Computed values

| Crystal | Symmetry | Case | Method | Remark | Result |
|---|---|---|---|---|---|
| SiC | P63mc | interstitial Li at the C core of the basal 30° Shockley partial, 4H polytype, Burgers vector 1/3⟨1-100⟩, line along ⟨11-20⟩, glide plane (0001), core structure: glide set, with its core atoms paired along the line, one defect per 12.3 Å of line | r²SCAN | not checked against measurements | (+1/0) transition level above the bulk valence band maximum for the defect at the dislocation core 1.05 eV; (0/-1) transition level above the bulk valence band maximum for the defect at the dislocation core 1.32 eV |
| gallium monoarsenide (GaAs) | F-43m | Ga-site Si at a perfect (undissociated) screw dislocation, Burgers vector 1/2⟨110⟩, line along ⟨110⟩, core structure: glide set, reconstructed with a double period, one defect per 16.0 Å of line | r²SCAN | not checked against measurements | (+1/0) transition level above the bulk valence band maximum for the defect at the dislocation core 0.37 eV; (0/-1) transition level above the bulk valence band maximum for the defect at the dislocation core 0.67 eV |
| gallium(III) antimonide (GaSb) | F-43m | H_i at the 90° Sb-core Shockley partial, Burgers vector 1/6⟨112⟩, line along ⟨110⟩, glide plane (111), core structure: glide set, with the double-period reconstruction, one defect per 17.3 Å of line | r²SCAN | not checked against measurements | (+1/-1) transition level above the bulk valence band maximum for the defect in bulk material 0.31 eV |
| C | Fd-3m | O on C's site at the perfect 60° dislocation, Burgers vector 1/2⟨110⟩, line along ⟨110⟩, glide plane (111), core structure: glide set, with a 5/7 ring and its core atoms paired along the line, one defect per 10.1 Å of line | r²SCAN | not checked against measurements | (+1/0) transition level above the bulk valence band maximum for the defect at the dislocation core 0.97 eV; (0/-1) transition level above the bulk valence band maximum for the defect at the dislocation core 2.78 eV; (+1/0) transition level above the bulk valence band maximum for the defect in bulk material 1.48 eV; (0/-1) transition level above the bulk valence band maximum for the defect in bulk material 3.55 eV |
| boron monoarsenide (BAs) | F-43m | O_i at the 90° As-core Shockley partial, Burgers vector 1/6⟨112⟩, line along ⟨110⟩, glide plane (111), core structure: glide set, with the double-period reconstruction, one defect per 13.5 Å of line | HSE06 on r2SCAN geometries | not checked against measurements; includes the potential of a charged line, which depends on the cell | (0/-2) transition level above the bulk valence band maximum for the defect at the dislocation core 0.83 eV |
| gallium monophosphide (GaP) | F-43m | interstitial Li atom at the Ga-type core of a perfect 60-degree dislocation, Burgers vector 1/2⟨110⟩, line along ⟨110⟩, glide plane (111), core structure: glide set, with a 5/7 ring and a single period, one defect per 15.4 Å of line | HSE06 on r2SCAN geometries | not checked against measurements; includes the potential of a charged line, which depends on the cell | (+1/0) transition level above the bulk valence band maximum for the defect at the dislocation core 1.06 eV; (0/-1) transition level above the bulk valence band maximum for the defect at the dislocation core 1.08 eV |
| Si | Fd-3m | Ta on Si's site at the perfect 60° dislocation, Burgers vector 1/2⟨110⟩, line along ⟨110⟩, glide plane (111), core structure: glide set, with a 5/7 ring and its core atoms paired along the line, one defect per 15.4 Å of line | r²SCAN | not checked against measurements | (+1/0) transition level above the bulk valence band maximum for the defect in bulk material 0.15 eV; (0/-1) transition level above the bulk valence band maximum for the defect in bulk material 0.51 eV |
| indium monophosphide (InP) | F-43m | vacant P site at the In-core 30° Shockley partial dislocation, Burgers vector 1/6⟨112⟩, line along ⟨110⟩, glide plane (111), core structure: glide set, with its core atoms paired along the line, one defect per 16.7 Å of line | r²SCAN | not checked against measurements | (+1/-1) transition level above the bulk valence band maximum for the defect in bulk material 0.76 eV |
| gallium mononitride (GaN) | P6_3mc | interstitial O atom at an edge-type threading dislocation (a-type), Burgers vector 1/3⟨11-20⟩, line along [0001], glide plane (1-100), core structure: 8 ring, one defect per 10.4 Å of line | r²SCAN | not checked against measurements | (+2/+1) transition level above the bulk valence band maximum for the defect in bulk material 0.99 eV; (+1/0) transition level above the bulk valence band maximum for the defect in bulk material 1.01 eV; (0/-2) transition level above the bulk valence band maximum for the defect in bulk material 2.14 eV |
| aluminium antimonide (AlSb) | F-43m | Zn_i at the 30° Sb-core Shockley partial, Burgers vector 1/6⟨112⟩, line along ⟨110⟩, glide plane (111), core structure: glide set, with its core atoms paired along the line, one defect per 17.5 Å of line | r²SCAN | not checked against measurements | (+2/+1) transition level above the bulk valence band maximum for the defect in bulk material 0.16 eV; (+1/0) transition level above the bulk valence band maximum for the defect in bulk material 0.37 eV |
| aluminium arsenide (AlAs) | F-43m | H_i at the 30° Al-core Shockley partial, Burgers vector 1/6⟨112⟩, line along ⟨110⟩, glide plane (111), core structure: glide set, with its core atoms paired along the line, one defect per 16.1 Å of line | r²SCAN | not checked against measurements | (+1/-1) transition level above the bulk valence band maximum for the defect in bulk material 0.81 eV |
| BN | F-43m | Ni on B's site at the perfect screw dislocation, Burgers vector 1/2⟨110⟩, line along ⟨110⟩, lowest core structure found, one defect per 10.2 Å of line | r²SCAN | not checked against measurements | (0/-1) transition level above the bulk valence band maximum for the defect at the dislocation core 2.27 eV; (+1/0) transition level above the bulk valence band maximum for the defect in bulk material 0.15 eV; (0/-1) transition level above the bulk valence band maximum for the defect in bulk material 2.45 eV; (-1/-2) transition level above the bulk valence band maximum for the defect in bulk material 4.43 eV |